Simulation summary

Calculations on an O atom (bonded to 2 In and 1 Zn; 3.02 Å from the defect) at an O vacancy with one H 3.9 Å away (charge -1; as H on metal; the missing O was bonded to 2 In and 1 Zn; the metals nearest to the vacant site are Ga at 1.1 Å, Zn at 1.8 Å, Zn at 2.0 Å, In at 3.3 Å and Zn at 3.4 Å) in amorphous InGaZnO_x (In/Ga/Zn molar ratio 3/1/1) with r²SCAN (remark: such values missed their lab check; a learned potential made the glass; it may ionize in a larger cell; metals trap two of the electrons, and in HSE06 such forms are almost never as stable as charge +1; the sign means little, as η is near 1) yield a C_Q(¹⁷O) of -4.74 MHz and a quadrupole asymmetry parameter η of 0.99.